Simulation summary

intermetallic Ba2Sr2Zn in I4/mmm, (101) surface plane, 12.1-Å-thick slab
functional: r²SCAN
work function: 2.4 eV

intermetallic TiGa2, (001) surface slab, approx. thickness 12 Å, In instead of the outermost Ga
functional: r²SCAN
work function: 4.0 eV

intermetallic MgTaRh2 in I4/mmm, (100) surface plane, 4.2-Å-thick slab
functional: HSE
work function: 4.3 eV

intermetallic Pt3Pd2, (110) surface slab, slab thickness ca. 8 Å, Miller indices {100} in the underlying cubic lattice, Ni substitution at the outermost Pd positions
functional: GGA-PBEsol
work function: 5.5 eV